Computed values

formula; symmetry; method; computed band gap [eV]
SrBi2SnO6; No. 146; DFT-HSE06; 4.00
sodium aluminate; No. 122; M06-SX; 6.25